## CaMg6B2 (P3m1)
DFT-PBEsol results
density: 2.00 g/cm³
states at Fermi level: 0.40 per eV per atom

## Sr2PbN (Cmcm)
rev-vdW-DF2 results
density: 6.30 g/cm³
energy above competing phases: 8 meV/atom
states at Fermi level: 0.25 per eV per atom

## Sc2Sn7 (I-4m2)
DFT-r2SCAN results
density: 6.76 g/cm³
cohesive energy: 3.70 eV/atom
states at Fermi level: 0.449 per eV per atom

## Pb2HgBr6 (C2/m)
optB86b-vdW results
density: 6.03 g/cm³
energy above competing phases: 33 meV/atom

## TiBeB4 (P6/mmm)
DFT-r2SCAN results
density: 3.48 g/cm³
cohesive energy: 5.93 eV/atom
states at Fermi level: 0.137 per eV per atom

## In3Ta3O6(BO3)2 (P-62m)
r2SCAN+rVV10 results
density: 6.89 g/cm³
energy above competing phases: 137 meV/atom
cohesive energy: 6.45 eV/atom

## Pb3HfSiSe7 (P6_3)
DFT-r2SCAN results
density: 6.87 g/cm³
energy above competing phases: 32 meV/atom
cohesive energy: 3.94 eV/atom

## Er2MgZr (Fm-3m)
DFT-r2SCAN results
density: 7.00 g/cm³
energy above competing phases: 158 meV/atom
states at Fermi level: 0.89 per eV per atom

## Ba3Hf2O7 (I4/mmm)
DFT-r2SCAN results
density: 7.70 g/cm³
energy above competing phases: -1 meV/atom
cohesive energy: 6.75 eV/atom

## Cu3NbO4 (Cmmm)
r2SCAN+rVV10 results
density: 5.21 g/cm³
energy above competing phases: 161 meV/atom
cohesive energy: 5.24 eV/atom

## Rb2KTbF6 (R3)
DFT-PBEsol results
density: 4.00 g/cm³

## TaNb2O3 (P4/mmm)
DFT-r2SCAN results
density: 9.20 g/cm³
energy above competing phases: 5 meV/atom
cohesive energy: 7.09 eV/atom
states at Fermi level: 0.32 per eV per atom

## ZnIBr3 (Fddd)
r2SCAN+rVV10 results
density: 4.25 g/cm³
energy above competing phases: 38 meV/atom
cohesive energy: 2.09 eV/atom

## PdAs3 (Im-3)
DFT-PBEsol results
density: 6.84 g/cm³
states at Fermi level: 0.56 per eV per atom

## WPdP8 (P-1)
DFT-r2SCAN results
density: 5.17 g/cm³
energy above competing phases: 253 meV/atom
cohesive energy: 3.96 eV/atom
states at Fermi level: 0.23 per eV per atom

## Pb3CdI8 (R-3m)
r2SCAN+rVV10 results
density: 5.98 g/cm³
energy above competing phases: 10 meV/atom
cohesive energy: 2.57 eV/atom